First-principles data

According to spin-polarised G0W0@r2SCAN (with r2SCAN+U's spin-orbit coupling added), TaFeSr2O6 (P21/c, #14) has an exchange splitting of the conduction band edge from G0W0 on top of r2SCAN including spin-orbit coupling of 0.00 eV, a G0W0 quasiparticle band gap including spin-orbit coupling (r2SCAN starting point) of 3.18 eV and an energy of the lowest unoccupied d level above the conduction band minimum (G0W0 on r2SCAN, with SOC) of 0.00 eV.
According to spin-polarised G0W0@r2SCAN (with r2SCAN+U's spin-orbit coupling added), trirutile NiSb2O6 (start: r²SCAN) has an exchange splitting of the conduction band edge from G0W0 on top of r2SCAN including spin-orbit coupling of 0.00 eV.